Simulation summary

According to HSE06, Cu at an interstitial site (Cu(i)) in low quartz (silica) (charge 0, spin 1/2, about C2 symmetry, nucleus: O with 2 Si at 1.62 Å, 4.57 Å from the atom with the most spin, mean of 2 alike) (remark: this charge is never the stable one) has a local p-channel spin population (PAW-sphere projection) of 0.004 electrons.